Computed values

r2SCAN+U gives La2Cu2O5 (Pbam, No. 55) a density of 7.06 g/cm³ and an energy above competing phases of 33 meV/atom.
r²SCAN predicts that Fe11Si5 (Pm-3m, No. 221) has a density of 7.39 g/cm³, an energy above competing phases of 64 meV/atom, a cohesive energy of 4.83 eV/atom and a states at Fermi level of 0.53 per eV per atom.
r2SCAN+rVV10 predicts that NiP (Pbca, No. 61) has a density of 6.01 g/cm³, a cohesive energy of 4.71 eV/atom and a states at Fermi level of 0.284 per eV per atom.
r²SCAN predicts that Ca4HfAs4 (R-3m) has a density of 4.49 g/cm³, an energy above competing phases of 205 meV/atom and a cohesive energy of 4.07 eV/atom.
r²SCAN gives Al2MoO6 (Pbcm) a density of 2.95 g/cm³, an energy above competing phases of 102 meV/atom and a cohesive energy of 5.99 eV/atom.
r2SCAN+rVV10 gives In2S3 (P3m1, No. 156) (no spin) a density of 4.51 g/cm³ and a cohesive energy of 3.65 eV/atom. When In2S3 (I41/amd) is measured, the cohesive energy is 3.45 eV per atom (heats of formation). When In2S3 (β, I41/amd) is measured, the density is 4.63 g/cm³ (300 K).
r2SCAN+rVV10 predicts that MgZrSnO4 (P21/c) has a density of 5.28 g/cm³, an energy above competing phases of 79 meV/atom and a cohesive energy of 6.07 eV/atom.
r²SCAN predicts that Co6Ni2B (P4/mmm) has a density of 8.34 g/cm³, an energy above competing phases of 201 meV/atom, a cohesive energy of 4.77 eV/atom and a states at Fermi level of 0.77 per eV per atom.
r2SCAN+U gives Ru2VO6 (P-421m) a density of 6.24 g/cm³, an energy above competing phases of 14 meV/atom and a states at Fermi level of 0.23 per eV per atom.
r²SCAN gives Cu3ZrO4 (P-1, No. 2) a density of 6.52 g/cm³, an energy above competing phases of 67 meV/atom, a cohesive energy of 5.31 eV/atom and a states at Fermi level of 0.07 per eV per atom.
r²SCAN predicts that Y3ScO6 (Pm, No. 6) has a density of 5.16 g/cm³, an energy above competing phases of 37 meV/atom and a cohesive energy of 7.18 eV/atom.
r²SCAN predicts that PbSi6 (Cmmm) has a density of 4.07 g/cm³, an energy above competing phases of 25 meV/atom, a cohesive energy of 4.38 eV/atom and a states at Fermi level of 0.09 per eV per atom.
r²SCAN gives Ra2Ba3AuSb3 (P63/mcm, No. 193) a density of 6.41 g/cm³, an energy above competing phases of 2 meV/atom and a cohesive energy of 3.41 eV/atom.
r2SCAN+U gives VO (Pmmn, No. 59) a density of 5.55 g/cm³ and an energy above competing phases of -13 meV/atom. Experimentally, VO (Fm-3m) has a density of 5.76 g/cm³ (288 to 298 K).
r2SCAN+rVV10 predicts that In3P2 (R-3m, No. 166) has a density of 6.10 g/cm³, an energy above competing phases of 124 meV/atom, a cohesive energy of 3.16 eV/atom and a states at Fermi level of 0.20 per eV per atom.
GGA-PBEsol gives La3Cr2N6 (I4/mmm, No. 139) a density of 7.01 g/cm³, an energy above competing phases of 47 meV/atom and a states at Fermi level of 0.40 per eV per atom.